[rev-vdW-DF2] HCl adsorbed on Rh(111) precovered with 4.0 Cl per nm², 1.01 nm² cell (remark: an adsorbed state may be short-lived): minimum bond length from adsorbed-species chlorine to surface rhodium = 2.64 Å, intramolecular Cl–H bond length of the adsorbed species = 1.31 Å